Simulation summary

When gaseous Sn(OMe)4 (name: tetramethoxotin) is calculated with ωB97M-V without VV10//ωB97X-D3(BJ), the molecular dipole moment is 0.03 D.
When one H2O molecule in non-crystalline Si4O5N2 (closest guest–host pair H···O at 1.73 Å, in one cell's bottleneck, bounded by a ring of 8 Si, 3 N and 5 O and centred 2.07 Å from the nearest atom of the glass without the guest) is calculated with rev-vdW-DF2 on r²SCAN+rVV10 geometries (remark: not checked against measurements; a learned potential made the glass; for the intact gas, which may also react with the glass; a lower path may be missing), the ETS − E_gas for permeation (TS: highest point of the easiest path through the glass, gas: free-gas reference state) is 1.00 eV and the migration barrier from the lowest-energy site to the highest saddle point on the most favorable path through the glass is 1.56 eV.
When the point defect H_i in baddeleyite (ZrO2) (spin magnetic moments of 1 and 0 μB in charge states 0 and -1, respectively, metastable in charge state -1) is calculated with HSE (remark: one charge is never the lowest (negative U)), the generalized coordinate change ΔQ, charge states 0/-1 is 1.49 amu^½ Å and the maximum atomic displacement between charge states 0 and -1 is 0.13 Å.
We ran HSE06 on r²SCAN geometries on an O atom (bonded to 1 In and 2 Zn; 3.47 Å from the defect) at interstitial H (charge +1; as a hydroxyl; nearest metals Zn at 2.4 Å, In at 2.5 Å, In at 2.7 Å, In at 2.7 Å and Zn at 3.6 Å) in low-density a-InGaZnO4 model with ρ = 5.24 g·cm⁻³ (remark: such values missed their lab check; a learned potential made the glass) and found that its ¹⁷O QCC (C_Q) is 5.63 MHz.
When an isolated pair of neutral P and Y atoms (lowest electronic state found, spin-unrestricted) is calculated with scalar-relativistic Hartree-Fock (remark: unlike r2SCAN's), the Nα − Nβ at R = 1.8 Å is 2.
We ran rev-vdW-DF2 on the reaction Ti(N(CH3)2)* + H* → Ti* + HN(CH3)2* on Si-terminated C54-TiSi2(111) (remark: this method puts whole depositions too far uphill) and found that its ΔE_rxn (species adsorbed separately) is 0.68 eV.
We ran r²SCAN+rVV10//rev-vdW-DF2 on scission of surface-bound Al(CH3)F2 into surface-bound AlF2 and CH3 on W(110) (remark: this method puts whole depositions too far uphill) and found that its ΔE_rxn (species adsorbed separately) is -0.45 eV.
When wurtzite Al0.67Sc0.33N with La on 2.08% of the cation sites (stress-free, one quasi-random Al31Sc16LaN48 cell, uniform polarization reversal through the layered hexagonal structure) is calculated with r²SCAN+rVV10, the cell volume per cation at the saddle point is 22.41 Å³, the c/a ratio in the transition-state geometry is 1.287 and the calculated bandgap energy (at the transition state) is 1.89 eV.